Computed values

Compound	Case	Functional	Remark	Result
wurtzite ZnO with Sc on 8.33% of the cation sites and compensating vacancies on 4.17% of the cation sites	stress-free, one quasi-random Zn42Sc4O48 cell, uniform polarization reversal through the layered hexagonal structure	r2SCAN+rVV10	not checked against measurements	switching barrier 54.1 meV per formula unit; energy of the reversed state relative to the start, with the dopants left in place -3.6 meV per formula unit
polar orthorhombic (Pca21) Hf0.5Zr0.5O2 with Ba on 3.12% of the cation sites and compensating vacancies on 1.56% of the O sites	(111)-oriented film at +2% epitaxial strain, biaxial, one Zr16Hf15BaO63 special quasirandom structure, uniform switching through the Pbcm phase, oxygen ions passing through the cation planes	r2SCAN+rVV10	not checked against measurements	switching barrier 154.0 meV per formula unit; energy of the reversed state relative to the start, with the dopants left in place 3.1 meV per formula unit; spontaneous polarization (half the charge switched along c) 68.0 μC/cm²; spontaneous polarization (normal to the film) 38.7 μC/cm²
Pca2₁ Hf0.5Zr0.5O2 with La on 6.25% and W on 3.12% of the cation sites	stress-free, single Zr15Hf14La2WO64 special quasirandom structure, lowest-barrier path found without constraints for polarization reversal in 32 formula units	r2SCAN+rVV10	not checked against measurements	switching barrier 23.5 meV per formula unit
wurtzite GaN with Ca on 16.7% of the cation sites and Nb on 8.33% of the cation sites	stress-free, one quasi-random Ga36Ca8Nb4N48 cell, lowest unconstrained path found for polarization reversal in 48 formula units	r2SCAN+rVV10	not checked against measurements	switching barrier 85.1 meV per formula unit
wurtzite GaN co-doped with Zn (25% of cation sites) and Sn (25% of cation sites)	stress-free, single Ga24Zn12Sn12N48 special quasirandom structure, collective polarization reversal through the hexagonal-BN-like intermediate	r²SCAN	not checked against measurements	switching barrier 354.3 meV per formula unit; energy of the reversed state relative to the start, with the dopants left in place 1.1 meV per formula unit; spontaneous polarization (half the charge switched along c) 125.1 μC/cm²
lutetium-doped wurtzite GaN (33.3% of cation sites)	(0001)-oriented film at -2% biaxial strain, single Ga32Lu16N48 special quasirandom structure, lowest unconstrained polarization-switching path found for 48 formula units	HSE06 on r2SCAN+rVV10 geometries	not checked against measurements	switching barrier 63.0 meV per formula unit
wurtzite AlN co-doped with Zn (16.7% of cation sites) and Zr (16.7% of cation sites)	(0001)-oriented film at +1% biaxial strain, single Al32Zn8Zr8N48 special quasirandom structure, lowest unconstrained polarization-switching path found for 48 formula units	r2SCAN+rVV10	not checked against measurements	switching barrier 67.1 meV per formula unit
o-Hf0.5Zr0.5O2 (Pca2₁, polar)	biaxially strained (-2%) (011) film, single Hf16Zr16O64 SQS, coherent polarization reversal through the tetragonal structure	GGA-PBEsol	not checked against measurements	switching barrier 53.2 meV per formula unit; spontaneous polarization (half the charge switched along c) 58.4 μC/cm²
Pca2₁ Hf0.5Zr0.5O2 with Sr on 6.25% and Nb on 12.5% of the cation sites	zero stress, single Hf13Zr13Nb4Sr2O64 SQS cell, homogeneous polarization switching with polar and spacer layers interchanged	HSE06 on r2SCAN+rVV10 geometries	not checked against measurements; may be too low, as this method's own top may lie elsewhere; another path to the same state is lower	switching barrier 22.6 meV per formula unit
Pca2₁ HfO2 with Mg on 6.25% and Nb on 12.5% of the cation sites	zero stress, single Hf26Nb4Mg2O64 SQS cell, homogeneous polarization switching with polar and spacer layers interchanged	r2SCAN+rVV10	not checked against measurements	switching barrier 64.6 meV per formula unit; energy of the reversed state relative to the start, with the dopants left in place 2.2 meV per formula unit; spontaneous polarization (half the charge switched along c) 53.7 μC/cm²
wurtzite-type ZnO containing Ge at 4.17% of cation sites and charge-balancing cation vacancies at 4.17% of cation sites	stress-free, single Zn44Ge2O48 special quasirandom structure, lowest-barrier path found without constraints for polarization reversal in 48 formula units	GGA-PBEsol	not checked against measurements	switching barrier 36.3 meV per formula unit
Pca2₁ ZrO2 with Ca on 3.12% and W on 3.12% of the cation sites	zero stress, single Zr30CaWO64 SQS, homogeneous polarization switching via the tetragonal phase	GGA-PBEsol	not checked against measurements	switching barrier 31.5 meV per formula unit; energy of the reversed state relative to the start, with the dopants left in place -3.2 meV per formula unit; spontaneous polarization (half the charge switched along c) 53.6 μC/cm²
polar orthorhombic (Pca21) ZrO2 with S on 3.12% of the anion sites	stress-free, Zr32O62S2 cell, uniform polarization reversal through the tetragonal structure	LDA	not checked against measurements; the tetragonal structure is distorted	switching barrier 84.7 meV per formula unit; energy of the reversed state relative to the start, with the dopants left in place 0.0 meV per formula unit; spontaneous polarization (half the charge switched along c) 62.7 μC/cm²